| Crystal | Space group | Case | Functional | Remark | Result |
|---|---|---|---|---|---|
| V6SiAs | Pm-3 | - | PET-OMAD-S (machine-learned potential) | without LO-TO splitting | highest-frequency Γ mode without LO–TO splitting 355 cm⁻¹ |
| NaAu7O4 | C2/m | - | GGA-PBE | - | ΔHf -0.2 eV per atom |
| Ge5Si7 | #156 | - | MACE-MPA-0 (machine-learned potential) | - | elastic tensor component C44 41.87 GPa; νH 0.253; theoretical Vickers hardness (Hv, empirical model) 7.224 GPa; polycrystalline longitudinal sound velocity 6.352 km/s; polycrystalline transverse sound velocity 3.654 km/s; elastic Debye temperature θD 433.7 K |
| GaO6Pb2Sb | #123 | +0.75% uniaxial strain along [110] | GGA-PBE | - | calculated energy band gap 0.7 eV |
| CsCl-type ruthenium monosilicide | #221 | +1.2% shear strain between [001] and [110] | GGA-PBEsol | - | strain-induced change in total energy 0.312 meV/atom; shear stress τ 0.764 GPa |
| Mo3S8V | #44 | - | PBE+D3(BJ) | - | DOS within ~0.4 eV of EF 0.244 states/eV per atom |
| Se4SnTi | - | two-dimensional structure | HSE | doubtful: this k-mesh is coarse for a metal | work function φ 5.8 eV |
| L10 AuCu | - | at 4.5 GPa | GGA-PBE | - | change in cell volume -2.925 % |
| GeNbSiTi | #47 | on the lattice of ZrTiSiGe | GGA-PBE | - | avg. NN distance rNN 2.717 Å; ⟨dNN⟩ (Nb site, 12-fold coordination) 2.919 Å |
| Co8Nb2TiW | #156 | - | GGA-PBEsol | - | DOS within ~0.4 eV of EF 1.479 states/eV per atom; DOS spin polarization near EF -3.22 %; largest local magnetic moment (spin contribution) 0.363 μB |
| praseodymium oxysulphide (Pr2O2S) | #164 | - | GGA-PBEsol | - | DOS within ~0.2 eV of EF 2.509 states/eV per atom; DOS spin polarization near EF 100 %; largest local magnetic moment (spin contribution) 1.848 μB |
| L12 MnNi3 | Pm-3m | - | r²SCAN+rVV10 | doubtful | Fermi velocity averaged over the Fermi surface 4.575 10⁵ m/s |